Simulation summary

Task: estimate the DFT (r2SCAN) result for AlPt3 (Pm-3m).
Answer: lowest optical-branch frequency at the BZ center (negative for an imaginary mode) 99.34 cm-1

Q: What does DFT (LDA) give for NaMnO2 (P-1)?
A: The magnetization M is 0.00 Bohr magnetons per atom.

Task: estimate the optB88-vdW result for KScZr<sub>2</sub>O<sub>6</sub> (P4/mmm, No. 123).
Answer: direction-averaged hole mass m<sub>h</sub> (harmonic mean) 1.281 m₀

Q: What does PBE+D3(BJ) give for ZrSSe (P3m1, No. 156)?
A: The C<sub>33</sub> is 47.42 GPa and the C<sub>44</sub> is 13.59 GPa.